crystal	symmetry	functional	second-order elastic constant C11 [GPa]	second-order elastic constant C12 [GPa]	second-order elastic constant C13 [GPa]	second-order elastic constant C33 [GPa]	second-order elastic constant C44 [GPa]	second-order elastic constant C66 [GPa]
Ca3YPt4	I4/mmm	r2SCAN	134	58.4	62.2	126	36.6	32.6